{"formula": "Cl6In2RbY", "sg": "R3", "xc": "SevenNet-0 (machine-learned potential)", "volume [Å³/atom]": 35}
{"formula": "Co2Ge2Zr", "sg": "I4/mmm", "case": "-0.8% biaxial strain in the (110) plane", "xc": "r2SCAN", "density of states within about 0.2 eV of the Fermi energy [states/eV per atom]": 0.532, "energy relative to the unstrained structure [meV/atom]": 2.020, "mean in-plane stress σ_∥ (positive = tensile) [GPa]": -2.914}
{"formula": "Al2C2TaTi3", "sg": "P3m1", "xc": "OFR2", "volume [Å³/atom]": 14}
{"formula": "Ni2Ag2SnSb", "sg": "P4mm", "xc": "MACE-MPA-0 (machine-learned potential)", "Hill-averaged shear modulus G_H [GPa]": 25.51, "E_VRH [GPa]": 70.46, "elastic tensor component C11 [GPa]": 118.9, "elastic tensor component C12 [GPa]": 103.0, "elastic tensor component C13 [GPa]": 77.46, "elastic tensor component C33 [GPa]": 136.8}
{"formula": "Ge2PbPt3Ti3", "sg": "I-4m2", "xc": "PET-OMAD-S (machine-learned potential)", "compression modulus [GPa]": 147}
{"formula": "Br3FHLi5", "sg": "Cm", "xc": "HSE06", "volume [Å³/atom]": 19}
{"formula": "MoRhRuW", "sg": "Pmmm", "xc": "PBEsol", "remark": "without LO-TO splitting", "highest phonon wavenumber at q = 0 (without LO–TO splitting) [1/cm]": 226}
{"formula": "RbLaSeTe", "sg": "R3m", "xc": "LDA", "volume [Å³/atom]": 35}
{"formula": "HgS4Zn3", "sg": "P-43m", "xc": "B3LYP+SOC", "theoretical minimum direct band gap [eV]": 2.416}
{"formula": "AgCdCuGeS4", "sg": "I-4", "xc": "PBEsol", "compression modulus [GPa]": 73}
{"formula": "sodium hexafluoroarsenate (NaAsF6)", "sg": "R-3", "xc": "PBEsol+D3(BJ)", "m_e* [m_0]": 1.01}
{"formula": "Se2SnTe2Zn3", "sg": "Amm2", "xc": "DD-r²SCANH", "theoretical minimum direct band gap [eV]": 2.090}
{"formula": "Li2HfI6", "sg": "P-31m", "xc": "LDA", "elastic tensor component C13 [GPa]": 8.01, "elastic tensor component C33 [GPa]": 33.24, "elastic tensor component C44 [GPa]": 8.59, "VRH Poisson's ratio": 0.244}
{"formula": "BiSbTe3", "sg": "P2/m", "case": "at 1.5 GPa", "xc": "r²SCAN+D4", "theoretical band gap [eV]": 0.3}
{"formula": "Ca4As2BrI", "sg": "R-3m", "case": "+3% shear strain between [11-20] and [1-100]", "xc": "LDA", "energy relative to the unstrained structure [meV/atom]": 2.203, "tangential stress [GPa]": 0.849}
{"formula": "CoFBr", "sg": "P21/m", "xc": "r²SCAN+rVV10", "volume [Å³/atom]": 18}
{"formula": "GaIn2N7Sc4", "sg": "R3m", "xc": "PET-MAD-S 1.6+D3(BJ) (machine-learned potential)", "remark": "without LO-TO splitting", "highest phonon wavenumber at q = 0 (without LO–TO splitting) [1/cm]": 683}
{"formula": "HfZrPtN", "sg": "P-6m2", "xc": "MACE-MPA-0 (machine-learned potential)", "remark": "without LO-TO splitting", "highest phonon wavenumber at q = 0 (without LO–TO splitting) [1/cm]": 315}
{"formula": "AlIrMnTa", "sg": "F-43m", "xc": "r2SCAN", "remark": "doubtful: the gap is so narrow that the bands may be inverted", "m_h* (harmonic average over directions) [m_0]": 0.511}
{"formula": "Al3CrGa", "sg": "R-3m", "xc": "SevenNet-0 (machine-learned potential)", "compression modulus [GPa]": 112}
{"formula": "Co3Pt3Ru3Ta2V", "sg": "P-1", "xc": "HSEsol", "density of states within about 0.4 eV of the Fermi energy [states/eV per atom]": 0.330, "ΔE_mix vs. Pmmm VRuCoPt and Pmmm TaRuCoPt [meV/atom]": 13.87}
{"formula": "Ca2MgS3", "sg": "P-3m1", "xc": "M06-2X", "theoretical minimum direct band gap [eV]": 6.840}
{"formula": "Bi2BrO4Tm", "sg": "P4/mmm", "case": "+1.5% biaxial strain in the (001) plane, other dimensions held", "xc": "PBEsol", "density of states within about 0.2 eV of the Fermi energy [states/eV per atom]": 0.827, "spin polarisation of the electronic states near the Fermi level [%]": -100, "largest single-site spin moment (m_max) [Bohr magnetons]": 1.791, "energy relative to the unstrained structure [meV/atom]": 5.633, "mean in-plane stress σ_∥ (positive = tensile) [GPa]": 3.653}
{"formula": "ClCs2F3Pd", "sg": "Amm2", "xc": "AM05", "lowest optical phonon frequency at Γ (imaginary shown as negative) [1/cm]": 50.46}
{"formula": "Al4BSb5", "sg": "Imm2", "xc": "r2SCAN", "remark": "without LO-TO splitting", "highest phonon wavenumber at q = 0 (without LO–TO splitting) [1/cm]": 523}
{"formula": "silica (SiO2)", "sg": "Cc", "case": "+1.6% biaxial strain in the (010) plane", "lab value": "unstrained SiO2 (tridymite, Cc): refractive index 1.47 (at 589 nm, average over directions); unstrained SiO2 (α-quartz, P3121): exciton binding energy 0.6 eV (single crystal, approximate, absorption edge minus first exciton peak)", "xc": "HSE06+BSE", "ground-state direct-exciton binding energy [eV]": 1.326, "refractive index at 589 nm including excitonic effects": 1.528}
{"formula": "MgTiZn", "sg": "P4/nmm", "xc": "N12", "compression modulus [GPa]": 73}
{"formula": "mercury telluride (HgTe)", "sg": "P4_2/mnm", "case": "+1.5% biaxial strain in the (001) plane", "xc": "HSE06", "energy relative to the unstrained structure [meV/atom]": 2.733, "mean in-plane stress σ_∥ (positive = tensile) [GPa]": 0.777}
{"formula": "Al2PSb", "sg": "P3m1", "case": "at 4 GPa", "xc": "r2SCAN", "volumetric change [%]": -5.116}
{"formula": "Pb5SSe4", "sg": "C2/m", "xc": "HSE12s", "theoretical band gap [eV]": 0.7}
{"formula": "NaMgIrH6", "sg": "F-43m", "xc": "MACE-MPA-0 (machine-learned potential)", "longitudinal wave speed c_L in a polycrystal [km/s]": 4.679, "transverse elastic wave velocity in the polycrystal [km/s]": 2.667, "Debye temperature Θ_D from the average sound velocity [K]": 423.4}
{"formula": "CdLi2P2Zn", "sg": "R3m", "xc": "r2SCAN", "formation energy [eV/atom]": -0.6}